Simulation summary

Formula, Method, Remark, Result
cubic Cu3TaSe4(110)/cubic AlSb(110) interface, r2SCAN+rVV10, -, work of interfacial separation 0.711 J/m²; shortest distance across the interface 2.45 Å; interface dipole 0.154 eV
Cmcm ScSi(001) on Cmcm Ta3N5(001), r2SCAN+rVV10, this method failed a lab check: work of separation, work of interfacial separation 2.90 J/m²
orthorhombic K2S3(110)/hexagonal InN(0001)A interface, r2SCAN+rVV10, -, work of interfacial separation 0.791 J/m²; shortest distance across the interface 1.59 Å; interface dipole -1.31 eV
Pnma PtGe(001) on I-42m Cu2ZnSiTe4(001), r2SCAN+rVV10, this method failed a lab check: work of separation, work of interfacial separation 0.867 J/m²
tetragonal In(101)/cubic Co2FeSi(100) interface, r2SCAN+rVV10, -, work of interfacial separation 3.05 J/m²; shortest distance across the interface 2.58 Å; interfacial contact potential -0.307 eV
"R-3m NaTlO2(10-11) on Fd-3m Si(111), fit 2", r2SCAN+rVV10, -, work of interfacial separation 3.23 J/m²; shortest distance across the interface 1.62 Å; interface dipole -1.50 eV
rhombohedral NaScO2(10-14)/tetragonal Ba2SnO4(001) interface, r2SCAN+rVV10, -, work of interfacial separation 0.614 J/m²; shortest distance across the interface 2.18 Å; interface dipole 0.960 eV
cubic Ta(110)/rhombohedral NaScO2(10-14) interface, r2SCAN+rVV10, this method failed a lab check: work of separation, work of interfacial separation 1.09 J/m²
trigonal Ta2C(0001)/hexagonal TaB2(0001) interface, r2SCAN+rVV10, -, work of interfacial separation 6.78 J/m²; shortest distance across the interface 3.00 Å; interfacial contact potential 0.150 eV
Fdd2 PtF4(110) on P63/mmc InGaO3(0001), r2SCAN+rVV10, -, work of interfacial separation 1.54 J/m²; shortest distance across the interface 2.02 Å; interface dipole 0.722 eV
cubic ScAl3(100)/orthorhombic GeF2(011) interface, r2SCAN+rVV10, this method failed a lab check: work of separation, work of interfacial separation 1.30 J/m²
"monoclinic La2Si2O7(011)/cubic Si(100) interface, fit 2", r2SCAN+rVV10, -, work of interfacial separation 1.12 J/m²; shortest distance across the interface 1.72 Å; interface dipole -3.51 eV